Computed values

Crystal  Space group  Case  Functional  Remark  Energy of substitution [eV]
Al₄GaAg₃Ba₂  #21  La dopant on a Ba site (La_{Ba}), substitution level 1/6  PBEsol  -  -0.7
Al₃NPAs  #1  Sb dopant on a P site (Sb_{P}) (site 2 of 2), substitution level 1/8  PET-MAD-S 1.6 (machine-learned potential)  -  2.2
Be₂PN₃  #36  Se dopant on a N site (Se_{N}) (next to 3 Be and 1 P), substitution level 1/18  HSE06  doubtful: two programs disagree under PBEsol  6.9
SnZr₂HfSe₈  #164  vanadium dopant on a Hf site, substitution level 1/4  r²SCAN  doubtful: it includes the strain energy of another functional's geometry  2.7
In₃Hf₂Mg  #65  Al dopant on a Mg site (Al_{Mg}), substitution level 1/6  HSE06  -  0.1
AlB₃P₄  #160  N dopant on a P site (N_{P}) (site 3 of 4), substitution level 1/16  r²SCAN  doubtful  -2.5
TiS3  P21/m  Mn substituting for S (site 1 of 3), 1 in 24  PET-OMat-S (machine-learned potential)  doubtful: it includes the strain energy of another functional's geometry  0.5
Ga₃ZnAu₄La₂  #21  Y dopant on a La site (Y_{La}), substitution level 1/6  PBEsol  -  0.3
anti-Th3P4-type Yb₄As₃  -  Sr dopant on an Yb site (Sr_{Yb}), substitution level 1/16  PBEsol  -  0.4
TiSi₄C₅  #44  B dopant on a C site (B_{C}) (next to 4 Si), substitution level 1/25  PBEsol  -  2.1
SrLaCu2As2  P-3m1  Ta substituting for Sr, 1 in 4  BLYP  doubtful: it includes the strain energy of another functional's geometry  5.4
Sn₂NiAuPd  #156  Sb dopant on a Sn site (Sb_{Sn}) (next to 3 Ni and 3 Pd), substitution level 1/12  rMS-RPBEl  doubtful: it includes the strain energy of another functional's geometry  0.3
Bi₅Sn₂In₅  #12  Ge dopant on a Bi site (Ge_{Bi}) (12-fold site), substitution level 1/15  r²SCAN  doubtful: it includes the strain energy of another functional's geometry  0.7
6H-BaFeO3  P63/mmc  As substituting for Fe (site 2 of 2), 1 in 6  r²SCAN  doubtful  -0.2
Ti3Pt  Pm-3n  Bi substituting for Ti, 1 in 24  PBEsol  -  1.1
L12 Ni3Ge  Pm-3m  Sn substituting for Ge, 1 in 8  r²SCAN  -  0.7
SiSn  I-4  Co substituting for Si (next to 4 Si), 1 in 15  PET-OMat-S+D3(BJ) (machine-learned potential)  -  1.1
SnCaF₆  #225  Si dopant on a Sn site (Si_{Sn}), substitution level 1/4  r²SCAN  -  -3.3
Rb₂SeBr₄  #139  Te dopant on a Br site (Te_{Br}), substitution level 1/16  PBEsol  -  1.9
CuGa2Te4  P-42m  I substituting for Te, 1 in 16  HSE06  doubtful: it includes the strain energy of another functional's geometry  -0.5
Sc₈GeAs₅  #82  P dopant on an As site (P_{As}) (site 1 of 2), substitution level 1/10  MACE-MPA-0 (machine-learned potential)  -  -0.2
ScBaNaSi₂O₇  #11  N dopant on an O site (N_{O}) (site 1 of 5), substitution level 1/14  r2SCAN+D3(BJ)-ATM  -  5.0
Y6In2N  Fm-3m  Tl substituting for In, 1 in 8  vdW-DF-cx  doubtful: it includes the strain energy of another functional's geometry  0.2
In3N2P  Cmc21  Pb substituting for In (site 3 of 3), 1 in 12  PBEsol  -  1.4